Relaxed structures from a DFT study of interstitial N at the threading mixed (a+c) dislocation in GaN (P63mc)

They can include metastable forms and reference structures, such as a clean host or a free molecule. Learned potentials proposed many of the starting structures, and made any amorphous part.

The defect in the dipole's cell (Ga336N337, charge +1), relaxed in r2SCAN:
673
Lattice="19.2073 -19.3712 2.4399 18.9034 19.3712 -3.2153 0 0 10.3674" pbc="T T T"
N 16.953 12.008 -1.87
N 21.707 9.22 -1.773
N 20.171 11.989 -1.758
N 23.339 11.996 -1.791
N 15.479 14.859 -1.819
N 18.734 14.772 -1.662
Ga 13.678 10.175 -1.554
N 21.928 14.762 -1.637
Ga 28.034 7.457 -1.467
Ga 26.452 10.159 -1.36
N 20.643 17.533 -1.433
N 17.465 17.569 -1.449
Ga 16.891 10.129 -1.277
Ga 15.341 12.96 -1.323
Ga 24.896 7.437 -1.189
Ga 23.297 10.162 -1.174
Ga 24.944 12.91 -1.181
Ga 26.547 4.745 -1.1
Ga 18.538 7.358 -1.141
Ga 21.745 7.395 -1.082
Ga 20.112 10.138 -1.148
Ga 18.578 12.902 -1.13
Ga 21.779 12.907 -1.089
Ga 17.166 15.698 -1.004
Ga 20.311 4.619 -0.912
Ga 23.471 4.658 -0.933
Ga 20.371 15.671 -0.939
Ga 28.377 2.156 -0.8
Ga 25.372 1.925 -0.694
Ga 19.104 18.451 -0.716
Ga 35.479 0.975 -0.631
Ga 32.51 1.32 -0.578
Ga 19.119 1.825 -0.624
Ga 22.259 1.87 -0.632
Ga 30.331 -0.362 -0.498
Ga 27.339 -0.792 -0.361
Ga 24.203 -0.89 -0.331
N 7.096 4.649 -0.282
N 32.639 4.792 -0.315
Ga 12.849 0.535 -0.127
Ga 34.252 3.824 -0.087
N 10.363 4.584 -0.113
N 8.87 7.41 -0.065
Ga 26.208 -3.623 0.016
Ga 9.891 0.839 0.031
Ga 6.751 0.909 0.039
N 31.33 -4.376 0.12
Ga 3.604 0.916 0.051
N 10.527 10.228 0.096
Ga 29.511 -3.553 0.243
N 12.121 7.339 0.218
Ga 16.788 -3.806 0.318
Ga 5.466 3.699 0.262
Ga 8.667 3.668 0.33
N 29.539 4.828 0.343
N 13.719 4.418 0.404
N 13.722 10.197 0.419
Ga 31.157 3.896 0.539
Ga 7.221 6.477 0.452
N 27.998 7.462 0.474
Ga 11.932 3.579 0.559
Ga 10.434 6.422 0.639
N 15.326 7.297 0.59
N 26.412 10.175 0.586
N 15.376 12.986 0.647
Ga 31.28 -6.284 0.726
N 12.203 -4.782 0.731
N 16.915 10.137 0.689
Ga 15.396 -6.597 0.838
N 26.579 4.696 0.84
N 18.558 7.34 0.823
N 24.887 7.42 0.756
N 20.113 10.14 0.809
N 23.278 10.167 0.776
N 18.575 12.923 0.83
N 24.9 12.941 0.768
N 10.644 -7.447 0.894
N 17.118 4.512 0.927
N 21.753 7.379 0.872
Ga 12.083 9.218 0.864
N 21.753 12.929 0.865
N 33.469 -1.641 0.969
N 20.347 4.587 1.048
N 23.504 4.628 1.017
Ga 13.673 6.298 1.017
Ga 29.627 6.598 0.962
N 17.142 15.732 0.957
N 20.331 15.705 1.017
Ga 13.843 -9.277 1.086
N 28.614 2.046 1.131
Ga 28.023 9.269 1.085
Ga 13.699 12.067 1.07
N 7.554 -7.396 1.242
Ga 13.845 -4.072 1.19
Ga 33.127 -3.525 1.226
Ga 15.276 9.185 1.188
N 19.053 18.494 1.238
Ga 12.277 -6.592 1.342
N 9.228 -4.675 1.271
N 35.42 1.015 1.324
N 32.319 1.319 1.317
N 19.154 1.783 1.335
N 22.309 1.838 1.323
N 25.461 1.884 1.257
Ga 26.499 6.544 1.336
Ga 16.935 11.992 1.348
N 30.295 -0.449 1.411
N 16.003 1.639 1.351
Ga 16.946 6.406 1.404
Ga 18.507 9.207 1.404
Ga 24.878 9.252 1.352
Ga 23.343 11.992 1.444
Ga 15.46 14.812 1.394
Ga 10.693 -9.245 1.517
N 6.165 -4.614 1.497
Ga 28.203 3.887 1.454
Ga 23.362 6.486 1.526
Ga 21.714 9.23 1.458
Ga 20.16 11.98 1.468
N 11.203 -1.992 1.564
N 24.234 -0.921 1.623
N 27.36 -0.84 1.583
Ga 15.595 3.513 1.584
Ga 20.18 6.457 1.55
Ga 18.713 14.747 1.56
Ga 21.911 14.746 1.593
N 8.065 -1.855 1.684
N 14.761 -1.37 1.704
N 17.897 -1.061 1.722
N 21.074 -0.966 1.659
Ga 35.159 -0.859 1.727
Ga 18.795 3.655 1.744
Ga 25.116 3.744 1.687
Ga 9.167 -6.511 1.787
N 4.907 -1.837 1.758
N 12.831 0.566 1.803
Ga 21.977 3.703 1.77
N 34.188 3.848 1.838
Ga 17.445 17.535 1.773
Ga 20.616 17.512 1.793
Ga 10.833 -3.83 1.853
N 23.031 -3.71 1.94
Ga 32.112 -0.562 1.859
N 19.871 -3.754 2.019
N 26.24 -3.663 1.976
N 3.618 0.94 2.006
N 6.772 0.937 1.993
N 9.904 0.881 1.983
Ga 23.939 0.952 2.039
Ga 27.124 1.047 1.955
Ga 30.383 1.584 2.023
N 23.094 -14.718 2.123
Ga 7.772 -3.714 2.136
Ga 17.658 0.827 2.103
Ga 20.786 0.909 2.076
Ga 33.929 2.001 2.128
N 19.938 -14.712 2.192
N 21.625 -6.486 2.188
N 24.82 -6.451 2.167
N 29.51 -3.519 2.171
Ga 14.651 0.573 2.249
N 5.487 3.723 2.221
N 21.645 -11.974 2.271
N 24.841 -11.959 2.251
N 23.276 -9.219 2.26
N 26.494 -9.182 2.317
N 28.063 -6.375 2.317
N 16.769 -3.889 2.255
Ga 4.639 -3.696 2.254
Ga 29.032 -1.627 2.303
N 8.697 3.703 2.293
N 16.842 -14.634 2.387
N 18.493 -11.961 2.438
N 20.1 -9.245 2.361
N 18.472 -6.545 2.374
Ga 19.547 -1.888 2.437
Ga 22.705 -1.84 2.377
Ga 25.868 -1.782 2.364
Ga 12.877 -1.403 2.406
Ga 9.711 -1.006 2.386
N 31.058 3.647 2.439
N 7.243 6.496 2.413
Ga 19.677 -18.455 2.526
Ga 16.386 -2.042 2.533
Ga 3.363 -0.925 2.487
Ga 6.532 -0.933 2.451
N 11.967 3.601 2.518
N 16.937 -9.265 2.625
N 10.47 6.44 2.605
Ga 21.509 -15.679 2.725
N 31.345 -6.269 2.703
Ga 21.488 -4.623 2.687
Ga 24.665 -4.578 2.66
Ga 11.569 1.702 2.715
Ga 2.078 1.849 2.735
Ga 8.397 1.82 2.725
Ga 5.234 1.853 2.711
Ga 18.387 -15.664 2.841
N 15.335 -11.945 2.762
Ga 23.24 -7.366 2.842
N 15.339 -6.569 2.777
Ga 27.927 -4.472 2.782
Ga 32.642 4.609 2.835
N 12.119 9.214 2.837
Ga 20.081 -12.91 2.945
Ga 23.239 -12.9 2.853
Ga 21.705 -10.148 2.939
Ga 24.882 -10.116 2.91
Ga 26.446 -7.313 2.894
Ga 18.385 -4.69 2.858
Ga 7.114 4.62 2.941
N 29.575 6.471 2.905
Ga 28.09 -10.1 3.034
N 13.788 -9.25 3.026
Ga 20.09 -7.409 2.952
N 13.727 -3.788 3.008
N 13.734 6.308 2.995
N 27.981 9.213 3.027
N 13.717 12.088 3.044
Ga 18.56 -10.157 3.123
Ga 29.679 -7.255 3.136
Ga 10.368 4.539 3.1
Ga 16.957 -12.865 3.184
N 12.21 -11.909 3.238
Ga 16.967 -7.448 3.239
N 33.127 -3.507 3.189
Ga 8.858 7.39 3.152
N 15.305 9.186 3.16
N 12.215 -6.537 3.282
Ga 15.317 -4.73 3.332
N 26.451 6.49 3.277
N 24.853 9.23 3.298
Ga 10.492 10.208 3.308
N 16.949 12.015 3.316
Ga 31.383 -4.412 3.361
N 28.138 3.781 3.4
N 16.973 6.388 3.37
Ga 12.082 7.31 3.428
N 18.519 9.206 3.366
N 21.709 9.219 3.411
N 20.169 11.991 3.426
N 23.34 11.993 3.394
N 15.469 14.88 3.37
Ga 15.415 -10.154 3.459
N 10.64 -9.218 3.458
N 15.532 3.524 3.522
N 20.173 6.433 3.507
N 23.335 6.453 3.477
N 18.729 14.779 3.523
N 21.927 14.762 3.547
Ga 13.837 -12.816 3.637
N 25.069 3.689 3.633
Ga 13.754 4.424 3.639
Ga 29.809 4.666 3.606
Ga 13.678 10.178 3.63
Ga 13.841 -7.453 3.68
N 9.108 -6.472 3.731
N 35.114 -0.818 3.682
N 18.757 3.624 3.703
N 21.937 3.66 3.724
Ga 28.065 7.416 3.709
N 17.457 17.588 3.735
N 10.737 -3.746 3.789
N 32.084 -0.56 3.798
Ga 15.292 7.301 3.801
Ga 26.461 10.146 3.825
N 20.639 17.538 3.75
Ga 12.27 -10.116 3.89
N 27.041 0.975 3.909
Ga 16.891 10.132 3.907
Ga 15.336 12.97 3.863
Ga 12.351 -4.735 3.976
N 20.734 0.859 4.028
N 23.877 0.897 3.992
N 30.249 1.344 3.95
Ga 18.541 7.359 4.043
Ga 24.913 7.425 3.994
Ga 20.114 10.139 4.036
Ga 23.301 10.158 4.009
Ga 24.946 12.906 4.003
Ga 10.711 -7.425 4.139
N 7.705 -3.664 4.082
N 17.61 0.785 4.052
N 33.861 2.073 4.074
Ga 17.073 4.561 4.14
Ga 26.617 4.725 4.073
Ga 21.752 7.393 4.101
Ga 18.577 12.907 4.054
Ga 21.78 12.907 4.095
N 4.586 -3.655 4.205
Ga 33.474 -1.717 4.192
N 14.614 0.544 4.181
Ga 23.499 4.653 4.248
Ga 17.163 15.712 4.179
Ga 20.37 15.673 4.244
N 22.655 -1.892 4.332
N 25.818 -1.843 4.32
N 28.95 -1.745 4.271
N 12.823 -1.329 4.341
N 9.65 -0.953 4.345
Ga 28.532 2.088 4.349
Ga 20.322 4.619 4.272
N 19.496 -1.944 4.392
N 3.307 -0.883 4.441
N 6.47 -0.885 4.406
N 19.668 -18.424 4.481
Ga 7.58 -7.393 4.485
Ga 9.258 -4.698 4.515
N 16.383 -2.122 4.484
Ga 35.359 0.97 4.544
Ga 32.183 1.29 4.474
Ga 22.275 1.87 4.548
Ga 25.421 1.919 4.474
Ga 19.103 18.456 4.471
N 21.439 -4.665 4.639
N 24.638 -4.614 4.62
Ga 30.31 -0.529 4.602
Ga 15.979 1.712 4.574
Ga 19.124 1.824 4.559
N 21.517 -15.659 4.679
Ga 6.159 -4.628 4.733
N 11.504 1.787 4.673
N 2.014 1.89 4.688
N 5.182 1.894 4.666
N 8.354 1.869 4.681
N 18.371 -15.643 4.791
N 23.245 -12.886 4.807
N 23.22 -7.383 4.797
N 18.308 -4.75 4.804
N 27.918 -4.534 4.753
Ga 11.15 -2.078 4.798
Ga 27.34 -0.8 4.818
N 32.512 4.684 4.815
N 20.067 -12.899 4.895
N 21.688 -10.148 4.89
N 24.888 -10.114 4.868
N 20.044 -7.432 4.899
N 26.451 -7.331 4.859
Ga 8.033 -1.887 4.91
Ga 14.73 -1.29 4.942
Ga 17.874 -1.001 4.944
Ga 21.045 -0.928 4.886
Ga 24.202 -0.886 4.853
N 7.091 4.648 4.903
N 28.115 -10.099 5
Ga 4.878 -1.857 4.987
Ga 34.178 3.802 5.037
N 16.919 -12.864 5.127
N 18.52 -10.164 5.068
N 29.719 -7.268 5.11
Ga 12.849 0.536 5.057
N 10.361 4.584 5.071
N 8.868 7.409 5.119
Ga 18.144 -17.504 5.248
N 16.897 -7.487 5.183
Ga 23.002 -3.678 5.167
Ga 26.204 -3.628 5.194
Ga 9.888 0.84 5.215
Ga 3.586 0.919 5.234
Ga 6.744 0.911 5.223
N 15.198 -4.826 5.27
N 31.316 -4.361 5.306
Ga 19.854 -3.716 5.252
N 10.527 10.227 5.28
Ga 19.98 -14.752 5.429
Ga 23.127 -14.746 5.353
N 15.353 -10.19 5.403
Ga 21.62 -6.462 5.42
Ga 24.799 -6.427 5.393
Ga 29.477 -3.548 5.411
Ga 5.459 3.699 5.446
N 12.121 7.339 5.402
Ga 21.672 -11.987 5.505
Ga 24.849 -11.97 5.477
Ga 23.279 -9.211 5.49
Ga 26.478 -9.182 5.539
Ga 28.02 -6.369 5.535
Ga 16.787 -3.808 5.503
Ga 8.664 3.668 5.514
Ga 16.891 -14.703 5.637
N 13.761 -12.896 5.572
Ga 20.122 -9.239 5.599
N 13.764 -7.498 5.62
Ga 18.49 -6.52 5.615
N 13.719 4.418 5.588
N 29.758 4.611 5.629
Ga 7.219 6.476 5.636
N 28.03 7.4 5.647
N 13.722 10.199 5.603
Ga 18.535 -11.986 5.677
Ga 11.931 3.579 5.742
N 12.205 -10.166 5.829
Ga 10.433 6.422 5.822
N 15.326 7.297 5.774
N 26.428 10.152 5.77
N 15.37 13 5.83
Ga 16.979 -9.283 5.868
Ga 31.276 -6.276 5.907
N 12.201 -4.787 5.915
N 24.901 7.41 5.94
N 16.913 10.141 5.872
Ga 15.397 -12.004 6.016
Ga 15.395 -6.601 6.023
Ga 31.345 3.637 6.044
N 26.608 4.682 6.012
N 18.559 7.341 6.006
Ga 12.083 9.218 6.048
N 20.115 10.14 5.993
N 23.284 10.162 5.959
N 18.575 12.924 6.013
N 21.756 12.926 6.048
N 24.906 12.931 5.952
N 10.645 -7.457 6.079
N 17.119 4.512 6.11
Ga 29.662 6.501 6.092
N 21.757 7.378 6.055
N 17.14 15.736 6.138
N 33.476 -1.588 6.175
N 20.35 4.587 6.231
N 23.514 4.626 6.199
Ga 13.673 6.298 6.201
N 20.333 15.702 6.2
Ga 13.844 -9.288 6.268
N 28.521 1.977 6.29
Ga 28.039 9.228 6.258
Ga 13.698 12.068 6.254
N 7.556 -7.404 6.428
Ga 13.843 -4.076 6.375
Ga 33.112 -3.507 6.412
N 32.039 1.699 6.394
N 25.436 1.879 6.433
Ga 15.276 9.186 6.371
N 19.06 18.493 6.424
Ga 12.288 -11.956 6.48
Ga 12.276 -6.598 6.527
N 9.228 -4.678 6.455
N 35.339 1.05 6.507
N 16.002 1.639 6.535
N 19.151 1.782 6.518
N 22.301 1.837 6.504
Ga 26.511 6.527 6.518
Ga 24.884 9.244 6.533
Ga 16.933 11.997 6.531
N 30.319 -0.583 6.554
Ga 28.203 3.823 6.609
Ga 16.947 6.407 6.587
Ga 18.507 9.209 6.587
Ga 21.716 9.229 6.641
Ga 23.346 11.988 6.627
Ga 15.452 14.828 6.578
Ga 10.7 -9.258 6.702
N 6.165 -4.616 6.681
N 11.202 -1.994 6.748
Ga 20.182 6.457 6.733
Ga 23.367 6.484 6.707
Ga 20.161 11.98 6.652
Ga 18.713 14.746 6.744
N 21.073 -0.967 6.843
N 24.234 -0.923 6.809
N 27.365 -0.852 6.774
Ga 15.594 3.513 6.767
Ga 21.913 14.742 6.776
N 8.064 -1.857 6.867
N 4.905 -1.837 6.942
N 14.76 -1.371 6.888
N 17.896 -1.062 6.906
Ga 35.164 -0.835 6.929
Ga 18.796 3.655 6.927
Ga 25.123 3.741 6.865
Ga 9.169 -6.516 6.971
Ga 10.832 -3.832 7.037
N 12.83 0.566 6.986
Ga 30.135 1.28 7.025
Ga 21.98 3.703 6.951
N 34.111 3.913 6.999
Ga 17.451 17.529 6.961
Ga 20.621 17.506 6.978
N 23.029 -3.713 7.124
Ga 32.102 -0.599 7.061
N 18.064 -17.459 7.201
N 19.869 -3.757 7.203
N 26.236 -3.673 7.157
N 3.608 0.942 7.188
N 6.768 0.937 7.176
N 9.903 0.88 7.166
Ga 23.918 0.95 7.221
Ga 27.044 1.021 7.15
N 23.084 -14.72 7.307
Ga 7.772 -3.716 7.32
Ga 17.656 0.827 7.286
Ga 20.779 0.909 7.259
Ga 33.873 2.063 7.297
N 19.916 -14.72 7.379
N 24.837 -11.961 7.435
N 23.273 -9.222 7.444
N 21.622 -6.489 7.372
N 24.817 -6.456 7.351
N 16.767 -3.892 7.44
Ga 4.639 -3.696 7.437
N 29.493 -3.538 7.358
Ga 14.651 0.573 7.432
N 5.482 3.723 7.404
N 21.638 -11.978 7.456
N 20.094 -9.25 7.546
N 26.492 -9.186 7.501
N 28.059 -6.385 7.502
Ga 25.864 -1.796 7.547
Ga 29.014 -1.672 7.526
N 8.695 3.702 7.477
N 16.805 -14.657 7.578
N 18.479 -11.972 7.622
N 18.467 -6.55 7.559
Ga 19.545 -1.89 7.621
Ga 22.704 -1.843 7.562
Ga 12.877 -1.403 7.589
Ga 9.711 -1.006 7.569
Ga 6.531 -0.933 7.634
N 7.241 6.496 7.596
Ga 19.631 -18.452 7.707
Ga 16.385 -2.044 7.717
Ga 3.362 -0.924 7.672
N 11.966 3.601 7.7
N 16.926 -9.278 7.811
Ga 24.661 -4.583 7.845
N 10.468 6.44 7.789
Ga 21.495 -15.68 7.909
N 31.345 -6.268 7.884
Ga 21.486 -4.625 7.871
Ga 11.568 1.701 7.898
Ga 8.395 1.819 7.908
Ga 2.068 1.852 7.916
Ga 5.23 1.853 7.894
Ga 18.358 -15.674 8.027
Ga 23.234 -12.902 8.037
N 15.314 -11.978 7.958
Ga 23.237 -7.369 8.026
N 15.336 -6.576 7.961
Ga 18.383 -4.693 8.042
Ga 27.917 -4.489 7.966
N 29.541 6.54 8.031
N 12.118 9.213 8.021
Ga 20.072 -12.915 8.129
Ga 21.701 -10.151 8.123
Ga 24.88 -10.118 8.094
Ga 20.087 -7.413 8.136
Ga 26.442 -7.318 8.079
N 30.998 3.653 8.129
Ga 7.112 4.62 8.124
Ga 32.683 4.732 8.149
Ga 28.089 -10.102 8.217
N 13.781 -9.263 8.208
N 13.726 -3.793 8.192
N 13.732 6.308 8.179
N 27.972 9.233 8.201
N 13.719 12.081 8.227
Ga 18.553 -10.165 8.307
Ga 29.679 -7.258 8.319
Ga 10.366 4.538 8.283
Ga 8.857 7.39 8.335
N 15.305 9.184 8.343
Ga 16.944 -12.882 8.373
N 12.21 -11.933 8.415
Ga 16.962 -7.457 8.423
N 33.106 -3.466 8.373
N 12.214 -6.544 8.466
Ga 15.315 -4.736 8.517
Ga 31.377 -4.416 8.545
N 28.019 3.782 8.538
N 26.436 6.505 8.464
N 18.52 9.205 8.548
N 24.848 9.237 8.48
Ga 10.491 10.208 8.492
Ga 15.402 -10.176 8.64
N 10.645 -9.234 8.642
N 16.971 6.387 8.553
Ga 12.081 7.309 8.612
N 15.529 3.524 8.705
N 20.169 6.433 8.69
N 23.326 6.455 8.658
Ga 13.804 -12.9 8.777
N 25.027 3.688 8.813
Ga 13.752 4.424 8.822
Ga 29.561 4.827 8.817
Ga 13.838 -7.464 8.862
N 9.111 -6.479 8.914
N 35.13 -0.801 8.876
N 30.062 1.526 8.95
N 18.75 3.623 8.885
N 21.919 3.658 8.905
N 10.737 -3.75 8.972
N 32.106 -0.399 8.965
Ga 15.291 7.299 8.984
Ga 12.27 -10.141 9.074
N 26.978 0.97 9.105
Ga 12.35 -4.741 9.16
N 17.607 0.784 9.235
N 20.724 0.856 9.211
N 23.852 0.89 9.175
N 34.069 2.139 9.23
N 31.089 2.585 9.2
Ga 10.711 -7.437 9.321
N 7.707 -3.668 9.265
Ga 17.069 4.56 9.323
N 4.589 -3.66 9.389
Ga 33.463 -1.668 9.388
N 14.613 0.544 9.365
N 22.656 -1.896 9.516
N 25.827 -1.846 9.501
N 29.013 -1.626 9.456
N 12.823 -1.331 9.524
N 9.652 -0.955 9.529
N 19.496 -1.945 9.576
N 3.312 -0.885 9.626
N 6.473 -0.887 9.59
N 19.641 -18.417 9.662
Ga 7.587 -7.407 9.666
Ga 9.259 -4.704 9.698
N 16.384 -2.122 9.668
N 21.44 -4.666 9.823
N 24.643 -4.613 9.805
Ga 15.977 1.712 9.758
N 5.193 1.894 9.848
N 21.505 -15.656 9.862
Ga 6.162 -4.634 9.916
N 27.935 -4.51 9.938
N 11.505 1.787 9.856
N 2.044 1.892 9.867
N 8.358 1.869 9.864
N 18.344 -15.633 9.975
N 23.242 -12.885 9.991
N 23.221 -7.382 9.981
N 26.455 -7.324 10.043
N 18.309 -4.749 9.987
Ga 11.151 -2.081 9.981
N 20.061 -12.898 10.078
N 21.688 -10.148 10.074
N 24.888 -10.112 10.052
N 20.045 -7.431 10.083
Ga 8.035 -1.89 10.094
Ga 14.731 -1.29 10.125
Ga 17.874 -1.001 10.127
Ga 21.045 -0.93 10.069
N 28.115 -10.099 10.183
Ga 4.881 -1.862 10.17
N 16.909 -12.855 10.313
N 18.519 -10.163 10.251
N 29.72 -7.268 10.293
Ga 18.121 -17.492 10.427
N 16.898 -7.483 10.366
Ga 19.855 -3.716 10.435
Ga 23.003 -3.679 10.351
Ga 23.122 -14.746 10.536
N 15.2 -4.823 10.454
Ga 19.969 -14.749 10.613
N 15.349 -10.177 10.583
Ga 21.621 -6.463 10.604
Ga 24.8 -6.426 10.578
N 13.726 -12.866 10.729
Ga 21.669 -11.986 10.688
Ga 24.848 -11.969 10.661
Ga 23.28 -9.211 10.674
Ga 26.48 -9.179 10.723
Ga 28.027 -6.361 10.72
Ga 16.863 -14.695 10.816
Ga 20.122 -9.238 10.782
N 13.764 -7.492 10.803
Ga 18.491 -6.518 10.798
Ga 18.532 -11.983 10.862
N 12.202 -10.149 11.015
Ga 16.979 -9.279 11.05
Ga 15.386 -11.985 11.186
Ga 12.263 -11.93 11.668
N 18.143 -17.447 12.373
